Simulation summary

Q: What does r²SCAN give for the manganese nickel vanadium oxide MnNiV₂O₇ (C2, #5) (remark: not the ground state)?
A: The hole mass (harmonic mean over directions) is 1.858 m_e, the largest spin moment on one atom is 4.139 μB and the energy of mixing from Ni2V2O7 and Mn2V2O7 in the C2/m structure is -3.461 meV/atom.

Q: What does SCAN+rVV10 give for MgCd2HgTe4 (I-4)?
A: The hole mass (harmonic mean over directions) is 0.193 m_e.